Computed values

SiN₂ (I-4m2) by r²SCAN -> crystallographic density Dx 3.26 g/cm3, ΔE vs. competing phases 811 meV per atom
CaInAsO₅ (P2₁2₁2₁) by the learned potential PET-MAD, at its own relaxed structure and not DFT's -> equilibrium volume predicted by a machine-learned interatomic potential 13.76 Å3/atom, MLIP formation energy (MLIP-relaxed structures) -2.081 eV/atom, machine-learned force field energy above the hull of competing phases at MLFF-optimised geometries 61 meV per atom
Pb2TiReO6 (C2/m) by r²SCAN -> crystallographic density Dx 9.91 g/cm3, ΔE vs. competing phases 56 meV per atom, cohesive energy (E_coh) 5.45 eV/atom
zirconium nickel aluminum silicide Zr₉Ni₉Al₂Si₇ (P-6m2) by r²SCAN -> calculated band gap 0.00 eV